Simulation summary

When CsTiO₆I (space group P312) is calculated with r²SCAN+D3(BJ), the V/N is 17.3 Å³ per atom. We ran LDA on the RbAgGaF₆(100) surface (space group C2) (5.7 Å thick layer) and found that its mean density of states in a window of roughly ±0.2 eV centred on E_F is 0.618 states/eV per atom. When a (100) film of K2NaNbSe4 (about 12 Å thick (on the ordered crystal's own axes), with S for the outermost Se) is calculated with HISS+SOC, the calculated lowest direct bandgap is 2.903 eV. When a neutral native O interstitial in Cs₂ZrO₃ (space group Cmcm) (36-atom simulation cell, with respect to the elemental phases) is calculated with r²SCAN, the E_f is -0.08 eV. When Sb at the Sn position (next to 4 S and 2 Se) in ZrSnS₃Se (space group C2/m) (1 out of 4) is calculated with HSE (remark: doubtful: it includes the strain energy of another functional's geometry), the substitution energy is 0.65 eV. We ran GGA-PBEsol on Zn substituting for Ge in MnCo2Ge (space group Fm-3m) (1 in 8) and found that its mean density of states in a window of roughly ±0.4 eV centred on E_F is 0.439 states/eV per atom, its spin polarisation near the Fermi level is 66.96 %, its net spin magnetic moment per cell is 38.03 μ_B and its maximum local spin moment is 2.917 μ_B. We ran r²SCAN+SOC on Au at the Rh position (site 2 of 3) in Sr₂MgRh₄As₃ (space group C222) (1 out of 12) (remark: doubtful: it includes the strain energy of another functional's geometry) and found that its substitution energy is 1.28 eV. We ran GGA-PBEsol on a neutral S antisite on the Se site in Ba₂Cu₂SSe₂ (space group C2/m) (28-atom simulation cell, with respect to the elemental phases) and found that its E_f is -0.11 eV.